Simulation summary

Crystal & Space group & Theory & Remark & Site magnetic moment (max.) [μB] & J$_{s}$ [T] & Absolute DOS spin polarization at E$_{F}$ [%] & FM stabilisation energy against the most favourable competing order [meV per magnetic atom] \\
\hline
Al$_{4}$Ti$_{3}$Zr & P4/mmm & r2SCAN & the magnetic order is undecided & 0.31 & 0.00 & 0.00 & -1 \\